Calculated properties

compound & symmetry & functional & bulk modulus K [GPa] \\
\hline
orthorhombic RhSbTe & Pca21 & r2SCAN & 113 \\